Computed values

We ran r²SCAN on Y5IrIn4 [P4/mmm, no. 123] and found that its mean Bader charge (Y) is 1.46 e, its mean Bader charge (Ir) is -2.07 e and its mean Bader charge (In) is -1.30 e.
When MgPdZn [Cmcm] is calculated with r²SCAN, the mean Bader charge (Mg) is 1.57 e, the mean Bader charge (Pd) is -1.49 e and the mean Bader charge (Zn) is -0.09 e.
When RhIr2 [P4/mmm, no. 123] is calculated with r²SCAN, the mean Bader charge (Rh) is 0.10 e and the mean Bader charge (Ir) is -0.05 e.
We ran r2SCAN+U on Sr2La6Cu3TiO16 [Cmmm, no. 65] and found that its mean Bader charge (Sr) is 1.60 e, its mean Bader charge (La) is 2.11 e, its mean Bader charge (Cu) is 1.17 e, its mean Bader charge (Ti) is 2.33 e and its mean Bader charge (O) is -1.36 e.
We ran r²SCAN on Na2Nb3Cl9 [C2/m, no. 12] and found that its mean Bader charge (Na) is 0.91 e, its mean Bader charge (Nb) is 1.39 e and its mean Bader charge (Cl) is -0.67 e.
We ran r²SCAN on MgNi2Sn [P63/mmc] and found that its mean Bader charge (Mg) is 1.60 e, its mean Bader charge (Ni) is -0.79 e and its mean Bader charge (Sn) is -0.01 e.
When SrRuCuGe2 [I-4m2] is calculated with r²SCAN, the mean Bader charge (Sr) is 1.39 e, the mean Bader charge (Ru) is -0.52 e, the mean Bader charge (Cu) is -0.07 e and the mean Bader charge (Ge) is -0.40 e.
When Ti4Nb3Al [P4/mmm, no. 123] is calculated with r²SCAN, the mean Bader charge (Ti) is 0.80 e, the mean Bader charge (Nb) is -0.76 e and the mean Bader charge (Al) is -0.92 e.
When ZnInF4 [P1] is calculated with r²SCAN, the mean Bader charge (Zn) is 1.52 e, the mean Bader charge (In) is 1.57 e and the mean Bader charge (F) is -0.77 e.
We ran r2SCAN+U on NiPtO4 [Cmmm, no. 65] and found that its mean Bader charge (Ni) is 1.48 e, its mean Bader charge (Pt) is 1.96 e and its mean Bader charge (O) is -0.86 e.
When TiAl3-type TaNi3 is calculated with r²SCAN, the mean Bader charge (Ta) is 1.33 e and the mean Bader charge (Ni) is -0.44 e.
We ran r²SCAN on KFeIrP2 [I-4m2, no. 119] and found that its mean Bader charge (K) is 0.80 e, its mean Bader charge (Fe) is 0.60 e, its mean Bader charge (Ir) is -0.48 e and its mean Bader charge (P) is -0.46 e.